Calculated properties

[SevenNet-0 (machine-learned potential)] PdCu₄In (F4̄3m), Pd_In (q = 0) defect, 24-atom supercell, referenced to the pure elements: ΔEf = 0.25 eV